Calculated properties

With optB88-vdW, we obtain for zinc monoxide (space group I4cm) (-1.5% (110) biaxial strain) a computed Eg of 1.18 eV. As measured, unstrained ZnO (phase not stated) has a band gap of 3.35 eV (bulk, listed as optical band gap). With rVV10, we obtain for MoVSe3Te (space group P3m1) an incompressibility of 44 GPa. Calculations on YLuV2Se8 (space group I-4) (+0.75% biaxial strain in the (001) plane) with r²SCAN+SOC yield a computed lowest direct band-gap energy E_dir of 0.276 eV. With MS2, we obtain for Ga2CuLiSe4 (space group I-42m) a computed Eg of 0.82 eV.